- HfZrO4 in Pc, Va_O–Va_O, O site with Hf×2, Zr×1 at ⟨d⟩ = 2.11 Å plus O site with Hf×2, Zr×2 at ⟨d⟩ = 2.19 Å, spin moment 0 μB at q = +2, 1 μB at q = +1: DFT-r2SCAN (remark: a lower electronic state was found; the host also self-traps holes; such values missed their lab check) spectral width of the emission at T = 0 K (h⁺ capture, initial q = +1) 0.46 eV
- cubic In2O3, Re_In defect, 6-coordinate In site, mean In–O bond length 2.19 Å, spin-only moments 1 μB (charge +3) and 2 μB (charge +2): HISS (remark: the host also self-traps holes; such values missed their lab check) spectral width of the emission at T = 0 K (h⁺ capture, initial q = +2) 0.50 eV
- θ-Al2O3 in C2/m, vacancy of O, on the O site with 3 Al neighbours at a mean 1.79 Å, net spin 1 μB at charge +1 and 0 μB at charge 0, in a metastable form at charge +1: DFT-r2SCAN (remark: one charge is never the lowest (negative U); such values missed their lab check) emission linewidth at 0 K for electron capture by the +1 charge state 0.72 eV
- rutile SnO2 in P42/mnm, Cu on Sn's site, net spin 4 μB at charge +1 and 3 μB at charge 0, in a metastable form at charge 0: DD-r²SCAN (remark: the spin is unsure; such values missed their lab check) emission linewidth at 0 K for electron capture by the +1 charge state 0.49 eV